First-principles data

At the RPBE against the same mixture level, La3Mg3Ni2Au (P-62m) (compare: mixture) shows a RPBE formation energy with respect to the mixture of competing phases of 7 meV/atom.